Calculated properties

Formula & Symmetry & Case & Theory & Remark & Work function Φ [eV] \\
\hline
PdIr4Nb5(101) surface & P4/mmm, tetragonal & slab thickness = 8.4 Å & PBEsol & - & 4.24 \\
AgPd6Fe2 & - & (001)-cut slab, film thickness ~8 Å, plane indexed on the ordered lattice, Co replacing the outermost Fe atoms & HSE06 & - & 4.44 \\
Ga4PdRh2Y(11-20) surface & R-3m, rhombohedral & slab thickness = 4.2 Å & r2SCAN & - & 4.26 \\
VW3 & Fm-3m & (110) surface, 8.8 Å film & r2SCAN & - & 4.82 \\
Ag5SrSe4(100) surface & Immm, orthorhombic & slab thickness = 6.3 Å & r2SCAN & - & 4.41 \\
MoHfGe(001) surface & Pnma, orthorhombic & slab thickness = 16.5 Å & PBEsol & - & 4.39 \\
Y2HfGa2 & - & (100) film, about 14 Å thick (on the ordered crystal's own axes), with Pb for the outermost Ga & optB88-vdW & - & 3.62 \\
RhFeBaP2(100) surface & I-4m2, tetragonal & slab thickness = 5.8 Å & PBEsol & - & 3.89 \\
V2CS(11-20) surface & R-3m, rhombohedral & slab thickness = 7.6 Å & PBEsol & - & 4.35 \\
Pt3CaP(100) surface & I4mm, tetragonal & slab thickness = 4.0 Å & HSEsol+SOC & - & 3.90 \\
Sc5Co4Cu & P4/mmm & (101) surface, 12.0 Å film & r2SCAN & - & 3.50 \\
Ga3La3Ge(010) surface & Imm2, orthorhombic & slab thickness = 6.6 Å & r2SCAN & - & 3.44 \\
Ti6C5 & - & (110)-cut slab, approximately 9 Å thick & r2SCAN & - & 2.64 \\
Sc2MgB6 & - & (10-10)-cut slab, approximately 14 Å in thickness, {11-20}-oriented with respect to the parent hexagonal axes & PBEsol & - & 3.81 \\
Al2NiY(100) surface & Cmmm, orthorhombic & slab thickness = 8.3 Å & PBEsol & - & 4.16 \\
SnPtMg2(110) surface & P4/mmm, tetragonal & slab thickness = 4.4 Å & HSE06 & - & 3.94 \\
AuPdTi(110) surface & I4mm, tetragonal & slab thickness = 9.4 Å & LDA & - & 4.91 \\
Bi2AuMg6(10-10) surface & P-62m, hexagonal & slab thickness = 13.2 Å & SCAN+rVV10 & doubtful & 3.77 \\
TaRh2Ga & P4/mmm & (110) surface, 6.1 Å film & r2SCAN & - & 4.52 \\
ZrCoSi & Pnma & (001) surface, 10.6 Å film & r2SCAN+SOC & - & 3.36 \\
CoHfGe2(101) surface & P4/nmm, tetragonal & slab thickness = 10.4 Å & LDA & - & 4.97 \\
YPdAs & - & (100) film, about 14 Å thick (on the ordered crystal's own axes), with Lu for the outermost Y & HSE06 & - & 2.47 \\
GaNi2Sc(110) surface & Fm-3m, cubic & slab thickness = 8.4 Å & r2SCAN+rVV10 & - & 3.90 \\
CuMgCa(010) surface & P21/c, monoclinic & slab thickness = 8.5 Å & r2SCAN & - & 3.16 \\